Calculated properties

vdW-DF2 run on HfI4 adsorbed on Ru(0001), with a quarter layer of O in hcp hollows (2×2), coverage 0.99 per nm², intact (remark: not checked against measurements; partly dissociated, with a bond stretched by over 18%; a bond of the surface opens) finished: adsorbate binding energy Eb (more negative = stronger binding) = -2.42 eV
ωB97M-V//r2SCAN+rVV10 run on atomic O adsorbed on α-cristobalite SiO2(101) with 4.9 Cl per nm², coverage 0.61 per nm² (remark: not checked against measurements; at best metastable, as a reacted form is lower in r2SCAN+rVV10; a bond of the surface opens) finished: adsorbate binding energy Eb (more negative = stronger binding) = -0.77 eV, Ead referenced to 0.5 O2 = 1.91 eV
r2SCAN+rVV10 run on Hf(NEt2)4 adsorbed on amorphous Al2O3 with 7.2 OH per nm², coverage 0.45 per nm², intact (remark: not checked against measurements; one small patch, and a learned potential made the glass; the surface is metastable, as it has a lower form; at best metastable, as a reacted form is lower in r2SCAN+rVV10) finished: adsorbate binding energy Eb (more negative = stronger binding) = -1.46 eV
rev-vdW-DF2//r2SCAN+rVV10 run on EtNH2 adsorbed on Si(100)-(2×1), with one H on each dimer atom, molecular adsorption, coverage 0.85 nm⁻² (remark: not checked against measurements) finished: adsorbate binding energy Eb (more negative = stronger binding) = -0.30 eV
HSE06-D3//r2SCAN+rVV10 run on BF3 adsorbed on amorphous HfO2 with 6.7 OH per nm², coverage 0.84 per nm², intact (remark: not checked against measurements; one small patch, and a learned potential made the glass; a bond of the surface opens) finished: adsorbate binding energy Eb (more negative = stronger binding) = -1.94 eV
rev-vdW-DF2 run on BCl3 adsorbed on Ir(111) (remark: this method missed its lab check) finished: adsorption energy ΔE_ads (exothermic negative) = -1.26 eV, ΔE_form with HCl, BH3 and H2 gases as the energy reference = -3.67 eV
rev-vdW-DF2//r2SCAN+rVV10 run on trifluoroacetylacetone (enol) adsorbed on β-Si3N4(0001) with 6.0 NH2 and 6.0 NH per nm², coverage 0.67 per nm², intact (remark: not checked against measurements; at best metastable, as a reacted form is lower in r2SCAN+rVV10) finished: adsorbate binding energy Eb (more negative = stronger binding) = -0.48 eV